First-principles data

F-43m BeTe(110) on Pnma SrHfO3(010), fit 3 by r2SCAN+rVV10 with HSE06 band edges -> VBM of the film relative to the substrate 3.70 eV, CBM of the film relative to the substrate 0.338 eV